According to r2SCAN on HSE06 geometries, Ga on Si's site next to S on O's site in alpha-quartz SiO2 [P3221] (charge +2, spin 1/2, about C1 symmetry, nucleus: Si with 3 O at 1.58 to 1.60 Å and 1 S at 2.35 Å, 2.35 Å from the atom with the most spin) has a Voronoi atomic spin population ρ of -0.003 electrons. At the HSE06 level, a P vacancy defect complexed with interstitial H in gallium phosphide (charge -1, spin 1/2, about Cs symmetry, nucleus: Ga with 1 H at 1.59 Å and 3 P at 2.35 to 2.38 Å, 3.75 Å from the atom with the most spin) shows a Voronoi atomic spin population ρ of 0.035 electrons, a local s-channel spin population (PAW-sphere projection) of 0.019 electrons and a p-projected spin magnetization within the atom's PAW sphere of 0.032 electrons.